LAK on r2SCAN geometries gives a Ga atom (bonded to 5 O; to 4 O without the defect; 2.34 Å from the defect) at interstitial H (charge +1; as a hydroxyl; nearest metals Ga at 2.3 Å, Ga at 2.4 Å, In at 2.6 Å, Ga at 3.0 Å and Ga at 3.0 Å) in amorphous InGaZnO4 (cooled at 3 K/ps) (remark: such values missed their lab check; a learned potential made the glass) a ⁷¹Ga quadrupole coupling constant (C_Q) of 21.6 MHz.